DFT results

Calculations on layered hexagonal Al0.75Sc0.25N, held flat, with Zr substituted on 6.25% of cation sites and 2.08% of cation sites left vacant for charge compensation (epitaxially strained to the (0001) plane of the wurtzite phase at -2% biaxial strain, single Al32Sc12Zr3N48 SQS) with r²SCAN+rVV10 yield a mean Bader charge on Al atoms of 2.51 e, a mean Bader charge on Sc atoms of 1.85 e, a mean Bader charge on Zr atoms of 2.30 e and a mean Bader charge on N atoms of -2.28 e. With r²SCAN+rVV10, we obtain for layered hexagonal (held flat) AlN with Zn on 8.33% of the cation sites and Ti on 8.33% of the cation sites (clamped to the wurtzite phase's (0001) plane at +1% biaxial strain, one quasi-random Al40Zn4Ti4N48 cell) a mean Bader charge on Al atoms of 2.52 e, a mean Bader charge on Zn atoms of 1.13 e, a mean Bader charge on Ti atoms of 2.05 e and a mean Bader charge on N atoms of -2.37 e. With r²SCAN+rVV10, we obtain for layered hexagonal (held flat) AlN with Mg on 16.7% of the cation sites and Si on 16.7% of the cation sites (clamped to the wurtzite phase's (0001) plane at -2% biaxial strain, one quasi-random Al32Mg8Si8N48 cell) a mean Bader charge on Al atoms of 2.52 e, a mean Bader charge on Mg atoms of 1.70 e, a mean Bader charge on Si atoms of 3.18 e and a mean Bader charge on N atoms of -2.49 e. Calculations on aluminum-doped monoclinic ZrO2 (P21/c) with a dopant cation fraction of 12.5%, compensating oxygen vacancies at a site fraction of 3.12% and the dopants filling neighboring cation planes one by one along the polar phase's c direction (Zr28Al4O62 periodic cell, no epitaxial constraint, relaxed lattice) with r²SCAN+rVV10 (remark: the monoclinic phase is strongly distorted) yield a mean Bader charge on Al atoms of 2.59 e, a mean Bader charge on Zr atoms of 2.68 e and a mean Bader charge on O atoms of -1.38 e. With r²SCAN+rVV10, we obtain for zinc blende AlN with In on 8.33% of the cation sites and Y on 8.33% of the cation sites (stress-free, one quasi-random Al40In4Y4N48 cell) a mean Bader charge on Al atoms of 2.49 e, a mean Bader charge on Y atoms of 1.95 e, a mean Bader charge on In atoms of 1.48 e and a mean Bader charge on N atoms of -2.36 e. With r²SCAN+rVV10, we obtain for cation–anion codoped Pca2₁ HfO2 (Al on 3.12% of cation sites, H on 1.56% of anion sites) (0 GPa, Hf31AlO63H quasirandom supercell, single configuration) a mean Bader charge on Al atoms of 2.60 e, a mean Bader charge on Hf atoms of 2.73 e, a mean Bader charge on O atoms of -1.37 e and a mean Bader charge on H atoms of -0.61 e. Calculations on zinc blende AlN with Mg on 4.17% of the cation sites and Ge on 4.17% of the cation sites (stress-free, one quasi-random Al44Mg2Ge2N48 cell) with r²SCAN+rVV10 yield a mean Bader charge on Al atoms of 2.49 e, a mean Bader charge on Ge atoms of 2.04 e, a mean Bader charge on Mg atoms of 1.69 e and a mean Bader charge on N atoms of -2.44 e. With r²SCAN+rVV10, we obtain for rock salt Al0.67Sc0.33N with P on 4.17% of the anion sites (0 GPa, Al32Sc16P2N46 quasirandom supercell, single configuration) a mean Bader charge on Al atoms of 2.51 e, a mean Bader charge on Sc atoms of 1.89 e, a mean Bader charge on N atoms of -2.31 e and a mean Bader charge on P atoms of -2.31 e. With r²SCAN+rVV10, we obtain for rocksalt-structured Al0.75Sc0.25N with 4.17% of its cation sites taken by Ca and 4.17% by Hf (0 GPa, Al32Sc12Hf2Ca2N48 quasirandom supercell, single configuration) a mean Bader charge on Al atoms of 2.52 e, a mean Bader charge on Sc atoms of 1.89 e, a mean Bader charge on Ca atoms of 1.36 e, a mean Bader charge on Hf atoms of 2.42 e and a mean Bader charge on N atoms of -2.31 e. With r²SCAN+rVV10, we obtain for sphalerite-structure AlN:(Be,Ge) with 16.7 at.% Be and 16.7 at.% Ge relative to all cations (0 GPa, Al32Be8Ge8N48 quasirandom supercell, single configuration) a mean Bader charge on Al atoms of 2.49 e, a mean Bader charge on Ge atoms of 2.05 e, a mean Bader charge on Be atoms of 1.73 e and a mean Bader charge on N atoms of -2.29 e. With r²SCAN+rVV10, we obtain for monoclinic (P21/c) Hf0.25Zr0.75O2 with Al on 12.5% of the cation sites and compensating vacancies on 3.12% of the O sites (stress-free, one quasi-random Zr21Hf7Al4O62 cell) a mean Bader charge on Al atoms of 2.59 e, a mean Bader charge on Zr atoms of 2.67 e, a mean Bader charge on Hf atoms of 2.71 e and a mean Bader charge on O atoms of -1.38 e. Calculations on Ga/Lu co-substituted AlN in the layered hexagonal phase, kept flat, with cation-site fractions of 8.33% and 8.33%, respectively (0 GPa, Al40Ga4Lu4N48 quasirandom supercell, single configuration) with r²SCAN+rVV10 yield a mean Bader charge on Al atoms of 2.52 e, a mean Bader charge on Ga atoms of 1.72 e, a mean Bader charge on Lu atoms of 1.92 e and a mean Bader charge on N atoms of -2.40 e. Calculations on Al/P co-substituted Pca2₁ Hf0.5Zr0.5O2 (Al on 3.12% of cation sites, P on 3.12% of cation sites) (0 GPa, Hf15Zr15AlPO64 quasirandom supercell, single configuration) with r²SCAN+rVV10 yield a mean Bader charge on Al atoms of 2.60 e, a mean Bader charge on Hf atoms of 2.73 e, a mean Bader charge on Zr atoms of 2.69 e, a mean Bader charge on P atoms of 3.86 e and a mean Bader charge on O atoms of -1.37 e.